Simulation summary

monoclinic Cl<sub>2</sub>Cs<sub>2</sub>F<sub>4</sub>Ti in C2/m, No. 12, (010) surface plane, 3.4 Å film / GGA-PBEsol / mean NN distance 2.238 Å / film thickness measured between the outermost atomic centers 2.524 Å / shortest nearest-neighbor distance 1.863 Å
orthorhombic RuSn<sub>3</sub>Pb<sub>5</sub> intermetallic in Amm2, No. 38 / r2SCAN+SOC / volume per atom 27.6 Å³ per atom
Cu2ZnSiS4 in Pmn21, Cr substituting for Zn, 1 in 4 / HSE (remark: doubtful) / calculated widest gap in the density of states around E<sub>F</sub> 1.532 eV; vs experiment: undoped Cu2ZnSiS4 (orthorhombic, wurtzite-derived, Pmn21): band gap 2.94 eV
tetragonal Ca<sub>3</sub>La<sub>4</sub> intermetallic in I4/mmm, No. 139, (101) surface plane, 3.7 Å film / SOGGA (remark: doubtful: the cells may differ in a second way, such as a distortion that only some of them made, so their differences needn't come from the stated change) / DOS near E<sub>F</sub> (about ±0.2 eV) 1.878 states/eV per atom
orthorhombic GeLaPd<sub>2</sub>Sb in Cmme, No. 67, Pb<sub>Ge</sub>, 1 in 6 / r²SCAN / lattice constant a 6.410 Å / lattice constant b 6.416 Å / cell length c 10.46 Å / average bond length at the dopant site (4 nearest neighbors) 2.706 Å / change in average atomic volume 1.930 %
Zr2TaNbSe4Te4 in C2/m / r2SCAN+D3(BJ) / calculated density 6.798 g/cm^3 / mean NN distance 2.739 Å / lattice constant a 26.74 Å / lattice constant b 3.734 Å / cell length c 6.467 Å / lattice angle β of the conventional cell 104.0 degrees
trigonal Y<sub>3</sub>Sc<sub>3</sub>RuBi<sub>2</sub> intermetallic in P31m, No. 157, Cd<sub>Bi</sub>, 1 in 6 / GGA-PBEsol / substitution energy E<sub>sub</sub> 1.70 eV
hexagonal Pt<sub>2</sub>AuCu intermetallic in P6<sub>3</sub>/mmc, No. 194 / GGA-PBEsol / volume per atom 14.7 Å³ per atom
tetragonal TaNb<sub>2</sub>Mo<sub>5</sub> intermetallic in I4/mmm, No. 139, (100) surface plane, 6.7 Å film / HSE / DOS near E<sub>F</sub> (about ±0.2 eV) 0.891 states/eV per atom
CsCl-type LaTl in Pm-3m, neutral La vacancy, 32-atom cell, La-rich / vdW-DF3-opt2 (remark: doubtful: it includes the strain energy of another functional's geometry) / ΔE<sub>f</sub> 1.71 eV
CaRh2Al2 in P4/mbm, (100) surface, 11.1 Å film / GGA-PBEsol / DOS near E<sub>F</sub> (about ±0.2 eV) 0.400 states/eV per atom
orthorhombic platinum palladium germanide (Pt<sub>2</sub>PdGe) in Fmmm, No. 69 / optB88-vdW / DOS near E<sub>F</sub> (about ±0.4 eV) 0.366 states/eV per atom
Zr5Ru4Ni in P4/mmm, (101) surface, 9.5 Å film / HISS / calculated band gap 0.00 eV
monoclinic zirconium niobium tin selenide (ZrNbSn<sub>2</sub>Se<sub>8</sub>) in Pm, No. 6 / r2SCAN+D3(BJ) / enthalpy of formation -0.79 eV/atom
monoclinic Ti2TaMoAl8 intermetallic in Pm / r²SCAN / volume per atom 15.6 Å³ per atom
triclinic Al<sub>2</sub>AsGa<sub>2</sub>N<sub>3</sub> in P1, No. 1, Ge<sub>As</sub> (next to 1 Al and 3 Ga), 1 in 4 / MACE-MPA-0 (machine-learned potential) / substitution energy E<sub>sub</sub> 1.07 eV
tetragonal palladium titanium germanide (PdTi<sub>2</sub>Ge<sub>2</sub>) in P4/mbm, No. 127, Pb<sub>Ge</sub>, 25% Pb / MGGAC / DOS near E<sub>F</sub> (about ±0.4 eV) 0.747 states/eV per atom
cubic AsCoTe in P2<sub>1</sub>3, No. 198, (001) surface plane, 5.9 Å film / HSE / mean NN distance 2.349 Å / film thickness measured between the outermost atomic centers 4.468 Å / shortest nearest-neighbor distance 2.262 Å
monoclinic Li<sub>2</sub>S<sub>3</sub>Te in P2<sub>1</sub>/c, No. 14, (001) surface plane, 11.5 Å film / GGA-PBEsol / mean NN distance 2.422 Å / film thickness measured between the outermost atomic centers 9.771 Å / shortest nearest-neighbor distance 2.332 Å
Ba2CuZn3Sn4 in C222, Bi substituting for Sn (site 1 of 3), 1 in 12 / r²SCAN / DOS near E<sub>F</sub> (about ±0.4 eV) 0.316 states/eV per atom
BaCoRhGe2 in I-4m2, (100) surface, 6.1 Å film / optPBE-vdW / work function φ 3.51 eV
rhombohedral platinum selenide (Pt<sub>3</sub>Se<sub>4</sub>) in R-3m, No. 166, neutral C<sub>i</sub>, 28-atom cell, Se-rich / rVV10 / ΔE<sub>f</sub> 3.76 eV
orthorhombic NbRh intermetallic in Pmma, No. 51, (001) surface plane, 14.4 Å film / GGA-PBEsol / DOS near E<sub>F</sub> (about ±0.2 eV) 1.004 states/eV per atom
B2 NiAl in Pm-3m, Bi substituting for Ni, 1 in 16 / r²SCAN / lattice constant a 2.916 Å / average bond length at the dopant site (8 nearest neighbors) 2.736 Å / change in average atomic volume 5.696 %